{"compound": "Ti3HfO", "space_group": "Pm-3m, No. 221", "method": "GGA-PBEsol", "lowest q = 0 optical phonon frequency ν_opt (minus sign if imaginary) [cm⁻¹]": 187.5}
{"compound": "NpAl3", "space_group": "Pm-3m, No. 221", "system": "+4.5% uniaxial strain along [110]", "method": "GGA-PBEsol", "remark": "not the ground state; without LO-TO splitting", "top zone-centre optical mode [cm⁻¹]": 278}
{"compound": "Hf3Pd2Pb3", "space_group": "P-62m, No. 189", "method": "r²SCAN+SOC", "electronic DOS in a window of about ±0.2 eV centered on the Fermi energy [states/eV per atom]": 0.589}
{"compound": "K2AgAuSe2", "space_group": "C2/m, No. 12", "method": "EV93", "hole eff. mass (directional harmonic avg.) [mₑ]": 0.964}
{"compound": "GaAlPAs", "space_group": "P3m1, No. 156", "system": "-1.5% biaxial strain in the (0001) plane", "method": "QSGW", "computed VBM–CBM gap [eV]": 2.07}
{"compound": "Fe4Co4PtNi", "space_group": "Amm2, No. 38", "system": "at 5 GPa", "method": "DFT-LDA", "electronic DOS in a window of about ±0.2 eV centered on the Fermi energy [states/eV per atom]": 1.348, "spin polarisation near the Fermi level [%]": -3.63, "highest spin magnetic moment among all atomic sites [μB]": 2.519}
{"compound": "CaMg5Ga2", "space_group": "Immm, No. 71", "method": "r²SCAN", "volume [Å³/atom]": 22.8}
{"compound": "Nb2SSeTe2", "space_group": "P3m1, No. 156", "system": "on the lattice of Mo2SSeTe2", "method": "r²SCAN+rVV10", "electronic DOS in a window of about ±0.4 eV centered on the Fermi energy [states/eV per atom]": 0.849}
{"compound": "ZrS3", "space_group": "P21/m", "method": "SCAN0", "computed lowest direct bandgap [eV]": 2.993, "observed": "smallest direct gap 2.57 eV (ZrSe3 type, single crystal, E perpendicular to b, optical absorption)"}
{"compound": "Lu4ZrAg5", "space_group": "P4/mmm, No. 123", "method": "r²SCAN", "electronic DOS in a window of about ±0.2 eV centered on the Fermi energy [states/eV per atom]": 0.756}
{"compound": "WCrPd4", "space_group": "P4/mmm", "system": "on the lattice of WMoPd4", "method": "AM05", "computed VBM–CBM gap [eV]": 0.00}
{"compound": "YAgO2", "space_group": "P63/mmc, No. 194", "method": "Hartree-Fock", "computed VBM–CBM gap [eV]": 11.47}
{"compound": "Zr4Cu4Si3Ge", "space_group": "Pm, No. 6", "method": "PET-OMat-S (machine-learned potential)", "remark": "without LO-TO splitting", "top zone-centre optical mode [cm⁻¹]": 371}
{"compound": "NiO2F", "space_group": "C2221", "method": "optB86b-vdW", "electronic DOS in a window of about ±0.2 eV centered on the Fermi energy [states/eV per atom]": 0.560}
{"compound": "ZrNbGa", "space_group": "I4/mmm, No. 139", "method": "PET-OMAD-S (machine-learned potential)", "remark": "without LO-TO splitting", "top zone-centre optical mode [cm⁻¹]": 240}
{"compound": "Ta2Ru4NiRh", "space_group": "P4/mmm", "method": "SevenNet-0 (machine-learned potential)", "lowest q = 0 optical phonon frequency ν_opt (minus sign if imaginary) [cm⁻¹]": 64.08}